Computed values

compound  space group  case  theory  result
Bi2Cs3Br9 perovskite  -  iodine substituting for bromine (next to 1 Bi), site fraction 1/18  DFT-PBEsol  substitution energy E_sub 0.4 eV
Ba2SrTaO6  C2/m  -  DFT (r2SCAN)  density of states N(E) averaged over approximately E_F ± 0.2 eV 1.056 states/eV per atom